formula & space group & method & result \\
\hline
tetragonal SrGaAlTe$_{4}$ & P4/nbm, no. 125 & r²SCAN+rVV10 shifted to the HSE06 gap & refractive index at 589 nm (across c) 2.96; refractive index at 589 nm (along c) 3.28 \\
Pb4(BO3)2(SO4) & P21/c & r²SCAN shifted to the HSE06 gap & refractive index at 589 nm (nearly perpendicular to the bc plane) 2.00; refractive index at 589 nm (along b) 2.02; refractive index at 589 nm (at 6° from c) 2.07 \\
orthorhombic K$_{4}$I$_{3}$Cl & Cmmm, no. 65 & r²SCAN+rVV10 shifted to the HSE06 gap & refractive index at 589 nm (along a) 1.73; refractive index at 589 nm (along b) 1.72; refractive index at 589 nm (along c) 1.72 \\
Li2TlAg3Br6 & C2/m & r²SCAN+rVV10 shifted to the HSE06 gap & refractive index at 589 nm (along b) 2.10; refractive index at 589 nm (at 43° from a) 2.15; refractive index at 589 nm (at 28° from c) 2.18 \\